formula, symmetry, case, method, remark, result
Pr-substituted polar orthorhombic ZrO2 with Pr on 6.25% of cation sites and 1.56% of the O sites vacant to compensate it, -, "mechanically free, single Zr30Pr2O63 SQS, monodomain, long axis as 1, polarization as 3, sign of P taken from the fluorite reference", DFT-HSE06, not checked against measurements, "33 component of the piezoelectric strain tensor d -1.8 pm/V; 31 component of the piezoelectric strain tensor d -4.4 pm/V; 32 component of the piezoelectric strain tensor d -2.8 pm/V; 15 component of the piezoelectric strain tensor d -5.4 pm/V; 24 component of the piezoelectric strain tensor d 7.2 pm/V; d33,f with in-plane substrate clamping, along c -3.90 pm/V"
reaction Mo((CH3)3CN)(NH3)* → Mo((CH3)3CN)(NH2)* + H* on Mo/N-terminated β-Mo2N(001), -, -, optB88-vdW//rev-vdW-DF2, the same calculation in rev-vdW-DF2 missed its lab check; the program warned about an electronic state, "ETS − EIS, with the adsorbed reactant as initial state 0.33 eV"
bcc Mo Σ3 (111)[1-10] symmetric tilt GB with Mn at the boundary, -, "occupying Mo lattice sites, 5.82 solutes per nm²", PBEsol + Landauer transport, the same calculation in r2SCAN missed its lab check on pure metals' clean boundaries; the functionals differ widely on the added resistance; what a magnetic solute adds depends strongly on the functional; the functionals differ on the solute's moment; may not be converged; its magnetic state is unsure, spin-up specific resistance 2.22 fΩ m²; spin-down channel area-specific resistance 2.22 fΩ m²
reaction Ni(tmeda)Cl* → Ni(tmeda)* + Cl* on Ni/Si-terminated NiSi(111), -, tmeda: tetramethylethylenediamine, harmonic transition-state theory on optB88-vdW//rev-vdW-DF2, "the same calculation in rev-vdW-DF2 missed its lab check on barriers; no saddle, as the path falls straight to the products", "log10 k_fwd (s⁻¹) at 200 °C 12.8; log10 k_fwd (s⁻¹) at 300 °C 12.8; log10 k_fwd (s⁻¹) at 400 °C 12.8; common logarithm of the rate constant of the back reaction in s⁻¹ per site, at 300 °C and unit coverages 5.4"
"TiN(111), with a full layer of O in the places of the next N, and H on one O in three", -, "reaction O-H* + AlMe2(OiPr) → O-AlMe(OiPr)* + CH4 (AlMe2(OiPr) = isopropoxodimethylaluminium), 0.93 nm² cell", rev-vdW-DF2//r²SCAN+rVV10, r2SCAN+rVV10 missed its lab check on barriers, TS energy relative to separated reactants -1.74 eV
ZnGaInO4, P2/m, "Al substitutional on Ga next to a vacancy on the Ga sublattice, Ga and Zn ordered in rows, charge -2, spin 1/2, about Cs symmetry, nucleus: In with 6 O at 2.15 to 2.23 Å, 4.4 Å from the atom with the most spin, mean of 2 alike", DD-PBE0 on HSE06 geometries, -, ¹¹⁵In nuclear quadrupole coupling constant 159 MHz; atomic spin population (Voronoi partitioning) 0.000 electrons
"e + AlF2I → F + AlFI+ + 2e (dissociative ionization, gas phase)", -, -, B2GP-PLYP-D3(BJ)//ωB97X-D3(BJ), not checked against measurements, thermodynamic threshold energy at 0 K 14.21 eV
Si3Ge in the P-4m2 structure with 12.5% Sb occupancy of the Ge sublattice (1.5×10²¹ cm⁻³), -, "ordered alloy phase, periodic dopants in the neutral charge state, undoped r2SCAN lattice vectors, spin-orbit effects omitted", HSE06 on r²SCAN geometries, not checked against measurements, free-electron-to-donor ratio n/ND 1; calculated band gap of the pristine host 0.905 eV
monoclinic HfO2, -, "Hf self-interstitial, charge -1, spin 1/2, about C1 symmetry, nucleus: O with 4 Hf at 2.10 to 2.26 Å, 3.26 Å from the atom with the most spin", DFT-HSE06, -, Np↑ − Np↓ in the atom's PAW sphere 0.018 electrons
dissociation of SiI3OC(CH3)(CHC(CH3)(O))* into acac* and SiI3* on Si-terminated PtSi(011) (b < a < c setting), -, acac: acetylacetonate, harmonic transition-state theory on r²SCAN+rVV10//rev-vdW-DF2, "the same calculation in rev-vdW-DF2 missed its lab check on barriers; only an estimate, as no saddle converged", log10 of the reactive sticking coefficient at 300 °C 0.0
β-Si3N4(0001) covered with NH2 (6.0 nm⁻²) and NH (6.0 nm⁻²), -, "band of the Si-N stretch of NH2 bonded to Si (mixed with the motion of the slab's own bonds; 2 modes per cell) at the reacting site before the step N-H* + SiMe2(NMe2)2 → N-SiMe2(NMe2)* + HNMe2, 1.5 nm² supercell", DFT-PBEsol, not checked against measurements, "infrared intensity I⊥ (per cell, field perpendicular to the surface plane) 21 km/mol"
gaseous TaCl2I, -, name: dichloroiodotantalum, r²SCAN-D4//ωB97X-D3(BJ), not checked against measurements; a ground state's spin is unsure, IE_v 7.40 eV; AIE 7.23 eV; EA_ad 1.56 eV